MACE-MPA-0 (machine-learned potential) predicts that CoMnNi8Pt4 in P-1 has a transverse wave speed cT in a polycrystalline solid of 2.548 km s⁻¹ and a Debye temperature from elastic constants of 364.5 K.

HSE predicts that a neutral missing Cd atom (site 2 of 3) in Cd5PbSe6 in R3 (supercell size: 24 atoms) has a calculated largest energy gap near the Fermi level of 0.964 eV and a calculated HOMO-LUMO energy gap ΔEHL of 0.964 eV.

HISS+SOC predicts that a (11-20) slab of MgPb3S2Se2 in R3m (slab thickness = 4.1 Å) has an E_vac − E_VBM of 5.8 eV.

MACE-MPA-0 (machine-learned potential) gives AgC2GaV4 in P-6m2 (remark: without LO-TO splitting) a top zone-centre optical mode of 525 1/cm.

PBEsol+DMFT gives Cu2O5Sr3 in Immm (remark: doubtful: the run may have ended in a false, metastable or unconverged electronic or spin state) a max. long-lived d moment (PM state) of 0.389 μB, a maximum short-time (τ = 0) d-shell moment of 0.825 μB and an effective mass enhancement of 3.178.

GGA-PBEsol gives O7SnSr3Ti in I4mm a volume of 13 Å³/atom.

r²SCAN gives a (110) slab of CrIr5 in P4/mmm (slab thickness = 5.7 Å) a mean NN distance of 2.630 Å, a vertical distance between the film's topmost and bottommost nuclei of 4.087 Å and a shortest interatomic distance d_min of 2.598 Å.

vdW-DF2 gives a neutral Sn-on-Au antisite in AuNi5Sn2 in Ama2 (48-atom host supercell, chemical potentials taken from the elemental phases) (remark: doubtful: it includes the strain energy of another functional's geometry) a ΔEf of 1.3 eV.

LDA gives Al3CoNi3Pt in P4mm a mean density of states in a window of roughly ±0.2 eV centred on EF of 0.586 states/eV per atom.

LDA predicts that Ga substituting for Ge (next to 2 Se and 1 Te) in Ge4SSe2Te in Pm (12.5% Ga) has a calculated HOMO-LUMO energy gap ΔEHL of 0.000 eV.

r²SCAN predicts that Bi substituting for Sc in NiAs-type ScTe in P63/mmc (1 in 18) has a mean density of states in a window of roughly ±0.4 eV centred on EF of 0.764 states/eV per atom.

r²SCAN predicts that the (100) surface of Au3Ag5 in I-4m2 (10.2 Å film) has a mean NN distance of 2.862 Å, a vertical distance between the film's topmost and bottommost nuclei of 8.242 Å and a shortest interatomic distance d_min of 2.829 Å.